Calculations on the (100) surface of RuO₂ (ruthenium dioxide) [No. 136] (6.7 Å thick film) with PBEsol yield a surface energy of 1.70 J/m².
Calculations on the (110) surface of Rb₂PdCl₃I [No. 38] (8.2 Å thick film) with r2SCAN+rVV10 yield a surface energy of 0.27 J/m².